First-principles data

Cl8 Mn1 Pm2 (C2/m, monoclinic) by r2SCAN+U+rVV10 -> nearest-neighbour bond length d(Mn–Cl) 2.55 Å, nearest-neighbour bond length d(Pm–Cl) 2.70 Å
Cs3 Er2 S6 Tb1 (C2/m, monoclinic) by r2SCAN+rVV10 -> nearest-neighbour bond length d(Er–S) 2.74 Å, nearest-neighbour bond length d(Tb–S) 2.77 Å, nearest-neighbour bond length d(Cs–S) 3.44 Å
Cl4 Cs1 Pd1 Rb1 (Pmmm, orthorhombic) by r2SCAN+rVV10 -> nearest-neighbour bond length d(Pd–Cl) 2.32 Å, nearest-neighbour bond length d(Rb–Cl) 3.34 Å, nearest-neighbour bond length d(Cs–Cl) 3.48 Å
Au1 Ca3 Ga3 (C2/m, monoclinic) by r2SCAN -> closest Ga–Ga contact distance 2.55 Å, nearest-neighbour bond length d(Au–Ga) 2.60 Å, nearest-neighbour bond length d(Ca–Ga) 3.14 Å
Au1 Cl3 Cs8 I4 (R-3m, rhombohedral) by r2SCAN+rVV10 -> nearest-neighbour bond length d(Cs–Cl) 3.51 Å, nearest-neighbour bond length d(Cs–Au) 3.56 Å, nearest-neighbour bond length d(Cs–I) 3.76 Å
Fe3 Ga2 Nb1 (C2/m, monoclinic) by r2SCAN -> nearest-neighbour bond length d(Fe–Ga) 2.49 Å, nearest-neighbour bond length d(Nb–Fe) 2.57 Å
Ag2SnAsS4 (P1) by r2SCAN -> nearest-neighbour bond length d(As–S) 2.29 Å, nearest-neighbour bond length d(Sn–S) 2.53 Å, nearest-neighbour bond length d(Ag–S) 2.54 Å
Ag1 Co1 Zn6 (P-6m2, hexagonal) by r2SCAN -> closest Zn–Zn contact distance 2.61 Å, nearest-neighbour bond length d(Co–Zn) 2.62 Å, nearest-neighbour bond length d(Ag–Zn) 2.68 Å